DFT-LDA run on ZrSSe, nanosheet (remark: doubtful) finished: ionization potential (IP) = 6.60 eV